DFT results

formula; symmetry; system; functional; mean specific surface energy [J/m^2]; average tensile surface stress (τ11 + τ22)/2 [N/m]
rhombohedral SnZnSbAs; R3m, rhombohedral; (10-11) facet, terminated by a half-occupied layer of Zn over Sb and, on the other side, terminated by a half-occupied layer of Zn over As; r2SCAN+rVV10; 0.78; 0.9